Computed values

formula, method, remark, κ_AF at 100 K [W/m·K], κ_AF at 150 K [W/m·K], κ_AF at 200 K [W/m·K], κ_AF at 250 K [W/m·K], κ_AF at 400 K [W/m·K], κ_AF at 500 K [W/m·K]
melt-quenched amorphous Se₀.₅₇Ge₀.₃₈Sn₀.₀₅, r²SCAN+rVV10, a learned potential made the glass; this method failed its lab check; its conductivities tend to be low, 0.161, 0.172, 0.177, 0.179, 0.182, 0.183
melt-quenched amorphous Se₀.₅₈Ge₀.₃₅Ga₀.₀₇, r²SCAN+rVV10, a learned potential made the glass; this method failed its lab check; its conductivities tend to be low, 0.161, 0.174, 0.180, 0.183, 0.186, 0.187